According to PBEsol, AgCuNi12Zn2 (Cmmm) has a density of states within about 0.4 eV of the Fermi level of 1.339 states/eV per atom, a spin polarisation near the Fermi level of -42.99 % and a largest spin moment on one atom of 0.476 μB. At the OFR2 level, MoTiSi6C8 (R3m) shows a density of states within about 0.4 eV of the Fermi level of 0.151 states/eV per atom.